PbSnO2Se in #107 by DFT-PBEsol → mass per unit volume 8.291 g/cc, mean nearest-neighbour distance 2.382 Å, lattice parameter a 3.726 Å, c-axis lattice parameter 12.60 Å, avg. NN distance at the Se site (12 neighbors) 3.271 Å
NbNiGe2Si2 in #5 by DFT-PBEsol → mass per unit volume 6.704 g/cc, mean nearest-neighbour distance 2.578 Å, lattice parameter a 4.639 Å, lattice parameter b 8.400 Å, c-axis lattice parameter 4.944 Å, conventional unit cell angle β 114.8 deg
MnZnH4 in #65 by DFT-PBE → mass per unit volume 4.261 g/cc, mean nearest-neighbour distance 1.756 Å, lattice parameter a 6.023 Å, lattice parameter b 6.066 Å, c-axis lattice parameter 2.653 Å, avg. NN distance at the H site (3 neighbors) 1.804 Å
ScYSi2O7 in #5 by DFT-PBE → mass per unit volume 3.654 g/cc, mean nearest-neighbour distance 1.741 Å, lattice parameter a 6.750 Å, lattice parameter b 8.776 Å, c-axis lattice parameter 4.735 Å, conventional unit cell angle β 101.9 deg